DD-PBE0 on r²SCAN geometries run on Ag atom inserted into amorphous AlN, charge +1, mean over cells (remark: not checked against measurements; a learned potential made the glass; a lower path may be missing) finished: overall barrier to travel 10 Å from the most stable position = 2.83 eV
r²SCAN+rVV10 with PBEsol's Born charges and ε∞ run on anatase cell of 16 TiO2 units with lead replacing 1 of the titanium atoms and 2 H in the interstices, lowest arrangement found, stress-free, space group C2, the ideal anatase cell's axes a ≤ b, single domain at 0 K and fixed strain (remark: this method missed its lab check) finished: Tr(ε_static)/3 = 38.6, a-axis static dielectric constant = 43.6, static permittivity ε_b = 43.6, static permittivity parallel to the c axis = 28.4
DFT-r2SCAN run on diamond-cubic Ge (space group Fd-3m), N on Ge's site next to Si on Ge's site, at the measured lattice, charge -1, Cs symmetry, local vibrational mode: the highest of 5, shared by the defect's N and Si finished: isotopic shift Δν in the harmonic approximation (³⁰Si relative to ²⁸Si at the Si atom of the defect) = -5.6 cm-1, change in harmonic vibrational frequency on ¹⁵N labelling of the ¹⁴N atom of the defect = -17.7 cm-1
r²SCAN+rVV10 run on adsorbate-free Mo(110), band of the Mo-C stretch of C bonded to three Mo and O (one mode per cell) at the reacting site after the step W(CO)6 → W(CO)5* + CO*, 1.1 nm² cell (remark: not checked against measurements; the product may have lower forms) finished: infrared intensity per cell for polarization perpendicular to the surface = 0.1 km/mol
rev-vdW-DF2//r²SCAN+rVV10 run on clean Si(111)-2×2 with adatoms, reaction InCH3(g) → InCH3* (adsorption of a growth species), 1.54 nm² cell (remark: not checked against measurements; includes a rearrangement of the surface) finished: E_ads (negative for exothermic adsorption) = -1.68 eV
HISS run on interstitial O in amorphous In-Ga-Zn oxide (In:Ga:Zn = 2:1:3), at a site where it rests at charge 0 as a peroxide ion, with O bonded to Zn at 2.01 Å, Ga at 2.13 Å, Zn at 2.39 Å, and O bonded to Zn at 1.98 Å, Zn at 2.09 Å, In at 2.50 Å, Fermi level at the conduction band minimum, against ½O2 (remark: a learned potential made the glass; not checked against measurements, and a related check on crystals missed; one site in one model; includes a lasting rearrangement of the glass) finished: formation energy of the defect in the -2 charge state = -1.15 eV
DFT-r2SCAN run on amorphous indium-gallium oxide (1:1 In:Ga), In atom (bonded to 5 O; 2.51 Å from the defect) at interstitial H (charge +1; as a hydroxyl; nearest metals In at 2.5 Å, Ga at 2.5 Å, Ga at 2.7 Å, Ga at 3.1 Å and Ga at 3.1 Å) (remark: not checked against measurements; a learned potential made the glass; includes a lasting rearrangement of the glass; without the cell's charged background, about 0.2 eV higher per unit of positive charge; with the core hole its sign may differ) finished: In 1s binding energy shift in the initial-state approximation, relative to the In mean in the pristine film = -0.04 eV, In 1s BE shift (initial state only, same atom, defective minus pristine) = -0.27 eV
G0W0@r²SCAN + r²SCAN+rVV10 relaxation energies run on monoclinic arsenic selenide, point defect Ba_As, on the 4e site with 3 Se neighbours at a mean 2.42 Å (remark: not converged with the cell's size; not checked against measurements) finished: transition level ε(1-/1+) measured from the VBM = 0.96 eV
r²SCAN+rVV10 run on monoclinic (P21/c) ZrO2 with Tm on 6.25% of the cation sites and compensating vacancies on 1.56% of the O sites, stress-free, one quasi-random Zr30Tm2O63 cell (remark: not checked against measurements) finished: total energy relative to the ferroelectric orthorhombic phase (Pca21) = -27.4 meV per formula unit
ωB97M-V//r²SCAN+rVV10 with a CCSD(T) cluster correction run on α-cristobalite SiO2(101) with 4.9 single silanols per nm², reaction O-VOCl2* + H → O-VOCl* + HCl (ligand's removal by a hydrogen atom; following O-H* + VOCl3 → O-VOCl2* + HCl; the grafted V is bonded to one O of the surface), 1.63 nm² cell (remark: not checked against measurements) finished: energy required to desorb the gaseous product = 0.37 eV
transition-state theory on ωB97M-V//PBE0-D3(BJ) run on the gas-phase reaction Ir(iPr-amd)3 + H2O → Ir(OH)(iPr-amd)2 + HiPr-amd, iPr-amd: N,N'-diisopropylacetamidinato (remark: not checked against measurements; the saddle lies below the separated products; the barrier from the reactants' complex may be much higher) finished: log10 of the pseudo-first-order rate constant in s⁻¹ at 100 Pa of co-reactant and 200 °C = -6.8, log10 of the pseudo-first-order rate constant in s⁻¹ at 100 Pa of co-reactant and 300 °C = -5.1, log10 of the pseudo-first-order rate constant in s⁻¹ at 100 Pa of co-reactant and 400 °C = -3.9
DFT-r2SCAN run on Li-In co-doped h-BN-like ZnO (16.7% Li, 16.7% In of cation sites), constrained to be planar, stress-free, one quasi-random Zn32Li8In8O48 cell (remark: not checked against measurements) finished: relative energy (wurtzite phase = 0) = 50.8 meV per formula unit
DFT-PBEsol run on bare (0001) facet of β-phase Si3N4, band of the symmetric C-H stretch of CH3 bonded to Si (one mode per cell) at the reacting site after the step SiMe3(NMe2) → SiMe3* + NMe2*, 1.5 nm² cell (remark: not checked against measurements; the product may have lower forms) finished: infrared intensity per cell for polarization perpendicular to the surface = 0.7 km/mol
DFT-r2SCAN run on amorphous In-Ga-Zn oxide (In:Ga:Zn = 1:2:1), 11 O atoms (those within 4 Å of the defect) at interstitial H (charge -1; as H on metal; nearest metals Ga at 1.7 Å, In at 2.1 Å, Zn at 3.5 Å, Ga at 3.6 Å and Ga at 3.8 Å) (remark: not checked against measurements; a learned potential made the glass; usually not the lowest form at this charge; includes a lasting rearrangement of the glass; without the cell's charged background, about 0.2 eV higher per unit of positive charge) finished: average initial-state O 1s core-level binding energy shift relative to the same atoms in the defect-free structure = -0.04 eV
DFT-r2SCAN run on NbSi2 (niobium disilicide) (space group P6222), point defect Mo_i (remark: not checked against measurements) finished: Mo defect formation energy (reference: elemental bulk Mo) = 4.62 eV
DFT-r2SCAN run on NbC (space group Fm-3m), in tension along [110], other stresses relaxed finished: bond distance r_Nb–C (bond with the largest elongation, ε_tensile = 0%) = 2.241 angstrom, bond distance r_Nb–C (bond with the largest elongation, ε_tensile = 1%) = 2.248 angstrom, bond distance r_Nb–C (bond with the largest elongation, ε_tensile = 2.5%) = 2.260 angstrom, bond distance r_Nb–C (bond with the largest elongation, ε_tensile = 5%) = 2.281 angstrom, bond distance r_Nb–C (bond with the largest elongation, ε_tensile = 7.5%) = 2.302 angstrom
rev-vdW-DF2 run on bare Al(111), ordered monolayer of the alcohol C4H10O (R-OH → RO* + ½ H2, R = butyl), 4.84 molecules per nm², 1 per cell (remark: not checked against measurements; a thicker slab binds a little more weakly) finished: grafting energy per molecule from the vapour onto the ungrafted surface (favourable when negative) = -1.39 eV, reaction energy per unit area relative to the uncoated surface and gas-phase molecules (negative = favorable) = -6.7 eV/nm²
transition-state theory on rev-vdW-DF2//r²SCAN+rVV10 run on pristine bixbyite Y2O3(111), etch step CH3Cl(g) → CH3 (on 1 O) + Cl (on 3 Y) (CH3Cl breaking its C-Cl bond), 1.94 nm² cell (remark: not checked against measurements; a lower path may exist) finished: log10 of the rate of passage through the TS in s⁻¹ per free site from the gas-phase reactant at 1 Torr and 250 °C = -2.3, log10 of the rate of passage through the TS in s⁻¹ per free site from the gas-phase reactant at 1 Torr and 600 °C = -0.1, log10(k/s⁻¹) for barrier crossing from the adsorbed state at 25 °C = -8.6, log10(k/s⁻¹) for barrier crossing from the adsorbed state at 250 °C = 0.5, log10(k/s⁻¹) for barrier crossing from the adsorbed state at 600 °C = 5.4
PBEsol on HSE06 geometries run on monoclinic zirconium dioxide (space group P21/c), (Sr_Zr + Ge_Zr) complex, charge -1, spin 1/2, about C1 symmetry, nucleus: O with 3 Zr at 2.05 to 2.18 Å, 2.72 Å from the atom with the most spin (remark: this charge is never the stable one) finished: isotropic ¹⁷O hyperfine constant A_iso = -2.14 MHz, electron–nuclear dipolar coupling constant T for ¹⁷O (A∥ = A_iso + 2T) = -3.65 MHz, spin-up minus spin-down electron count in the atom's Voronoi cell = 0.022 electrons
PBEsol on HSE06 geometries run on monoclinic HfO2 (space group P21/c), Tc on Hf's site, charge +2, spin 1/2, about C1 symmetry, nucleus: Tc with 7 O at 1.82 to 2.27 Å, part of the defect and with the most spin finished: spin-up minus spin-down electron count in the atom's Voronoi cell = 0.706 electrons
DFT-r2SCAN run on ZB indium phosphide, (P_In + Be_In) complex, charge +1, Cs symmetry, atom: the defect's P, with 4 P as neighbours (remark: further local modes may be missing; the cell may be too small) finished: ω_E (stiffest axis, all other atoms clamped) = 320 cm-1, middle principal Einstein frequency of the atom with the rest of the lattice held fixed = 314 cm-1, Einstein-oscillator wavenumber ν̃_E for one atom vibrating along its axis of smallest force constant in an otherwise rigid lattice = 310 cm-1
RPBE on r²SCAN+rVV10 geometries run on ferroelectric Pca2_1 Hf0.5Zr0.5O2(001) film sandwiched between Mo(110) electrodes under short-circuit conditions, 8 cation planes thick, ordered alloy, bcc Mo strained to fit the film, abrupt single-domain model, polarization counted from cubic fluorite, with Mo in place of all the outermost cations and 1 O added for each outermost cation at its top interface (remark: not checked against measurements; sensitive to spin) finished: change in mean electron barrier of both interfaces on polarization reversal (P_up − P_down) = -0.05 eV
ωB97M-V//ωB97X-D3(BJ) run on product complex of the gas-phase protolysis Rh(hfac)(CO)2 + HI → RhI(CO)2 + Hhfac, singlet; Hhfac: hexafluoroacetylacetone (enol), hfac: hexafluoroacetylacetonate (remark: not checked against measurements) finished: enthalpy change from the free reactants at 298 K = -29.8 kJ/mol
DFT-PBEsol run on ZnInGaO4 (space group R3m), Co on Zn's site, ordered model, neutral, 3 unpaired electrons (remark: sensitive to a small gap between the defect's levels) finished: k_stretch(Co–O) for the 3 nearest O atoms = 5.2 eV/Å², k_stretch(Co–O) for the 4th nearest O = 3.8 eV/Å², k_stretch(Co–O) for the 5th nearest O = -0.7 eV/Å²